Formula & Case & Functional & Remark & ΔE$_{rxn}$ (separated reactants → adsorbed products) [eV] & Overall reaction energy, separated reactants to separated products [eV] \\
\hline
amorphous HfO$_{2}$ with 6.7×10¹⁴ OH/cm² & reaction O-H* + HfCp(OMe)3 → O-Hf(C5H5)(OMe)2* + MeOH (HfCp(OMe)3 = (cyclopentadienyl)trimethoxohafnium) at a full inhibitor layer of aniline (bound by aniline + OH* → C6H6N* + H2O; 4.2 per nm²), less one molecule per cell,, simulation cell cross-section 1.19 nm² & rev-vdW-DF2//r2SCAN+rVV10 & not checked against measurements; one patch of a glass that a learned potential made & -0.89 & -0.46 \\